Bi$_{2}$ReO$_{6}$ (Aea2, no. 41); r2SCAN meta-GGA; Fermi-level DOS including spin-orbit effects: 0.29 per eV per atom
CaYAuSi$_{3}$ (Fmmm, no. 69); r2SCAN meta-GGA; Fermi-level DOS including spin-orbit effects: 0.38 per eV per atom